- substrate-free ZrO2 film 6 cation layers thick, cut parallel to the (001) plane of the tetragonal P42/nmc crystal, Miller indices refer to a 3.6 × 3.6 × 5.2 Å cell, 2×1 supercell, clean surfaces: PBEsol on r2SCAN+rVV10 geometries (remark: not checked against measurements; it may have no barrier to the lower form; only metastable) surface formation energy (mean of both faces) 1.4 J m⁻², ΔE_tot w.r.t. the bulk P21/c phase 442.7 meV per cation, unsigned vacuum potential jump ΔV_vac between opposite faces 0.00 eV